Crystal & Case & Method & Remark & ¹⁷O quadrupolar coupling constant C_Q [MHz] \\
\hline
amorphous In-Ga-Zn oxide (In:Ga:Zn = 2:1:1) & O atom (bonded to 3 In and 1 Ga; 3.47 Å from the defect) at an O vacancy with one H 2.6 Å away (charge -1; as H on metal; the missing O was bonded to 3 In; the metals nearest to the vacant site are In at 1.7 Å, In at 1.8 Å, In at 2.3 Å, In at 3.1 Å and Ga at 3.4 Å) & HSE06 on r2SCAN geometries & such values missed their lab check; a learned potential made the glass; it may ionize in a larger cell; metals trap two of the electrons, and in HSE06 such forms are almost never as stable as charge +1 & -1.33 \\